crystal  system  method  remark  result
corundum (Al2O3)  antimony-on-aluminum substitution (Sb_Al), net magnetization 1 μB (q = -3), 0 μB (q = -4), metastable geometry for q = -4  HSE06 hybrid DFT  one charge is never the lowest (negative U); an unsure charge correction; such energies were too low in their lab check  vertical optical ionization energy, electron to the conduction band, initial charge state -4 1.86 eV; photon energy of vertical emission on hole capture at charge -4, if radiative 6.26 eV
baddeleyite-type HfO2  mercury-on-hafnium substitution (Hg_Hf), net magnetization 1 μB (q = -3), 0 μB (q = -4), metastable geometry for q = -4  HISS  one charge is never the lowest (negative U); such values missed their lab check  vertical optical ionization energy, electron to the conduction band, initial charge state -4 2.94 eV